Simulation summary

PET-OMat-S (machine-learned potential) gives Ca$_{4}$P$_{2}$O (space group #139) (+1.12% shear strain between [001] and [110]) an energy difference ΔE with respect to the unstrained lattice of 0.373 meV atom⁻¹ and a σ$_{shear}$ of 0.473 GPa.
DFT (r2SCAN) gives Mg2ZnO3 (space group P63mc) a total energy minus that of the P3m1 configuration in which 17% of pairs are unlike of -1.903 meV atom⁻¹.
DFT (PBE) gives NiAs-type TiAs (-0.8% biaxial strain in the (0001) plane) a volume of 17.9 Å³/atom.
DFT (PBE) gives Al2CS (space group R3m) (-1% uniaxial strain along [1-100]) an a of 3.437 angstrom, a unit-cell parameter c of 18.25 angstrom, a mass density of 2.599 g/cc, a mean nearest-neighbour distance of 2.042 angstrom, a shortest S–neighbor distance in the first coordination shell of 2.318 angstrom and a longest S bond length in the first coordination shell of 2.615 angstrom.